[r²SCAN] SrZn2Sb2 in Pnma, orthorhombic, temperature: 300, carriers: electrons, doping: 19: electron drift mobility along the second-best axis at T = 300 K from AMSET = 186 cm²/(V s), relative contribution of polar optical phonons to electron scattering in the pure crystal at 300 K = 90 %, Fröhlich scattering rate for electrons in the pristine material at 300 K = 35.9 per ps, μe (n = 10¹⁹ cm⁻³, 300 K, AMSET) = 157 cm²/(V s), electrical conductivity at an electron concentration of 10¹⁹ cm⁻³ and 300 K (AMSET) = 251 S/cm, peak n-type thermoelectric power factor S²σ at 300 K along the most favorable axis, from AMSET = 42.3 μW/(cm K²)
[r²SCAN] α-AgGaO2 in R-3m, temperature: 300, carriers: electrons, doping: 19: electron drift mobility along the second-best axis at T = 300 K from AMSET = 159 cm²/(V s), relative contribution of polar optical phonons to electron scattering in the pure crystal at 300 K = 87 %, Fröhlich scattering rate for electrons in the pristine material at 300 K = 21.0 per ps, μe (n = 10¹⁹ cm⁻³, 300 K, AMSET) = 111 cm²/(V s), electrical conductivity at an electron concentration of 10¹⁹ cm⁻³ and 300 K (AMSET) = 178 S/cm, peak n-type thermoelectric power factor S²σ at 300 K along the most favorable axis, from AMSET = 7.3 μW/(cm K²)
[r²SCAN] CaSnN2 in R-3m, rhombohedral, temperature: 300, carriers: electrons, doping: 19: electron drift mobility along the second-best axis at T = 300 K from AMSET = 744 cm²/(V s), relative contribution of polar optical phonons to electron scattering in the pure crystal at 300 K = 95 %, Fröhlich scattering rate for electrons in the pristine material at 300 K = 10.9 per ps, μe (n = 10¹⁹ cm⁻³, 300 K, AMSET) = 366 cm²/(V s), electrical conductivity at an electron concentration of 10¹⁹ cm⁻³ and 300 K (AMSET) = 586 S/cm, zT_max (n-type, 300 K, assumed κ_lat) = 0.16
[r²SCAN] Sc2OSe2 in C2/m, temperature: 300, carriers: electrons, doping: 19: electron drift mobility along the second-best axis at T = 300 K from AMSET = 29 cm²/(V s), relative contribution of polar optical phonons to electron scattering in the pure crystal at 300 K = 96 %, Fröhlich scattering rate for electrons in the pristine material at 300 K = 68.5 per ps, μe (n = 10¹⁹ cm⁻³, 300 K, AMSET) = 29 cm²/(V s), electrical conductivity at an electron concentration of 10¹⁹ cm⁻³ and 300 K (AMSET) = 46 S/cm, peak n-type thermoelectric power factor S²σ at 300 K along the most favorable axis, from AMSET = 36.4 μW/(cm K²)